Task: estimate the r2SCAN result for Zr4Co4NiPd (Pmmm) (1 + 1 superlattice).
Answer: mean distance from Pd to its 4 nearest neighbours 2.527 Å